1. (100) MnIr₂Co surface in I4̄m2, 5.5 Å slab: r2SCAN (remark: doubtful) work function 4.86 eV
2. V₂Co₂Zn in P4/mbm, neutral cobalt vacancy defect, 30 atoms per supercell, pure elements as reference: r2SCAN formation energy 1.20 eV
3. (001) Rh₂In₉ surface in P2₁/c, 4.8 Å slab: r2SCAN mean distance to the nearest neighbour 2.618 Å, distance between the film's outermost nuclei 5.049 Å, shortest distance between two atoms 2.586 Å
4. Au7Bi in Fm-3m, Sb substituting for Bi, 1 in 4: r2SCAN+D3(BJ)-ATM+SOC substitution energy -0.45 eV
5. T′-La2CuO4 in I4/mmm, Br substituting for O (4-fold site), 25% Br: r2SCAN density of states within about 0.4 eV of the Fermi level 0.003 states/eV per atom
6. CuTiGe in I4/mmm, (100) surface, 10.8 Å film: HSE12 work function 4.39 eV
7. (0001) TaIr₃ surface in R3̄m, 17.8 Å slab: rev-vdW-DF2 density of states within about 0.2 eV of the Fermi level 0.566 states/eV per atom
8. (112̄0) Ba₂BiI surface in R3̄m, 12.6 Å slab: HSE06 calculated band gap 1.14 eV
9. Ba₅Cr₅O₁₄ in P3̄m1, tantalum dopant on a chromium site (site 3 of 3), 1/5 substitution: r2SCAN (remark: not the ground state; doubtful) substitution energy -2.95 eV
10. (100) BaAu₂SnSb surface in I4̄m2, 4.7 Å slab: LDA (remark: doubtful: it includes the strain energy of another functional's geometry) surface energy 0.87 J/m2
11. Cu₂HfSeS₂ in P2₁/m: PBEsol mean electron effective mass 0.70 m_e
12. SrAg₅Se₄ in Immm: PBEsol formation energy -0.39 eV/atom